Simulation summary

ordered Ba<sub>0.25</sub>Sr<sub>0.75</sub>O [Pm-3m, no. 221], at a pressure of 8 GPa / DFT-PBEsol (remark: without LO-TO splitting) / ω<sub>max</sub>(Γ) 322 cm-1
Ca<sub>2</sub>BiIO<sub>6</sub> [R3, no. 146] / hybrid DFT (HSE06) (remark: without LO-TO splitting) / ω<sub>max</sub>(Γ) 708 cm-1